Simulation summary

## Zn3SSe2 (space group Cc), (010) surface, 11.8 Å film
HSE results
specific surface energy: 0.41 J/m2

## (010)-oriented Nb2Te3 surface (space group #11), 8.9 Å thick layer
r²SCAN results
specific surface energy: 0.69 J/m2

## (11-20)-oriented PtKO6I surface (space group #149), 5.2 Å thick layer
MACE-MPA-0 (machine-learned potential) results
specific surface energy: 0.76 J/m2

## (100)-oriented Cu2Rh5Mn surface (space group #139), 5.6 Å thick layer
PET-OMat-S (machine-learned potential) results
specific surface energy: 2.13 J/m2

## (100)-oriented InZnLa6 surface (space group #139), 13.2 Å thick layer
HSE results
remark: doubtful: it includes the strain energy of another functional's geometry
specific surface energy: 0.68 J/m2

## (100)-oriented Ag2GeS2Se surface (space group #36), 11.8 Å thick layer
r²SCAN results
specific surface energy: 0.19 J/m2

## (100)-oriented ZnPtSr2 surface (space group #11), 17.3 Å thick layer
HISS results
remark: doubtful: it includes the strain energy of another functional's geometry
specific surface energy: 0.50 J/m2

## Cs2CaClI3 (space group Immm), (100) surface, 10.7 Å film
GGA-PBEsol results
specific surface energy: 0.16 J/m2

## (10-10)-oriented V2Nb surface (space group #194), 13.1 Å thick layer
GGA-PBEsol results
specific surface energy: 2.81 J/m2

## (010)-oriented Pd2AsTe surface (space group #14), 6.4 Å thick layer
r²SCAN results
specific surface energy: 0.64 J/m2

## (010)-oriented CdSrRaSb2 surface (space group #36), 9.4 Å thick layer
SCAN+rVV10 results
remark: doubtful: it includes the strain energy of another functional's geometry
specific surface energy: 0.61 J/m2

## (100)-oriented AuNb2 surface (space group #129), 5.0 Å thick layer
HISS+SOC results
remark: doubtful: it includes the strain energy of another functional's geometry
specific surface energy: 2.29 J/m2

## Nb6Mo5Ru (space group Immm), (001) surface, 20.3 Å film
MACE-MPA-0 (machine-learned potential) results
specific surface energy: 2.60 J/m2

## (110)-oriented SnPdAuAg surface (space group #216), 18.4 Å thick layer
PET-OMat-S (machine-learned potential) results
remark: doubtful: the cells may differ in a second way, such as a distortion that only some of them made, so their differences needn't come from the stated change
specific surface energy: 0.63 J/m2

## (110)-oriented Zn3LaCa2 surface (space group #123), 10.2 Å thick layer
HSE12s results
remark: doubtful: it includes the strain energy of another functional's geometry
specific surface energy: 0.69 J/m2

## (100)-oriented ordered Mg0.4Zn0.6Se surface (space group #119), 4.1 Å thick layer
WC results
remark: doubtful: it includes the strain energy of another functional's geometry
specific surface energy: 0.44 J/m2

## (10-11)-oriented Yb5Si3 surface (space group #193), 4.8 Å thick layer
GGA-PBEsol results
specific surface energy: 0.96 J/m2

## Y2Rh2Au (space group P4/mbm), (100) surface, 7.1 Å film
r²SCAN results
specific surface energy: 1.51 J/m2

## Sr2TiPtO6 (space group I4/m), (100) surface, 8.2 Å film
SevenNet-0+D3(BJ) (machine-learned potential) results
specific surface energy: 1.32 J/m2

## (11-20)-oriented CuNiCo5 surface (space group #160), 3.7 Å thick layer
PET-OMat-S (machine-learned potential) results
specific surface energy: 2.37 J/m2

## (100)-oriented AgYS2 surface (space group #5), 13.3 Å thick layer
r²SCAN results
specific surface energy: 0.59 J/m2

## (110)-oriented Cu2AgMg3 surface (space group #123), 8.8 Å thick layer
GGA-PBEsol results
specific surface energy: 1.02 J/m2

## AgCu (space group Cmmm), (001) surface, 6.9 Å film
PET-MAD-S 1.6 (machine-learned potential) results
specific surface energy: 1.38 J/m2

## (10-10)-oriented InZrSc surface (space group #194), 4.3 Å thick layer
r²SCAN results
specific surface energy: 1.47 J/m2